Calculated properties

compound  case  theory  remark  stable charge state q for EF = EV (Si) [e]  charge state of lowest formation energy at the Si conduction band minimum [e]
N on Si's site near the interface of SiO2 on Si(001) (model 3)  0.8 Å into the amorphous SiO2 from interface 1  TASK  one site in one model; shallow levels aren't counted; includes a wider rearrangement of the stack; its rebonding leaves an atom further out short of a bond  1  -1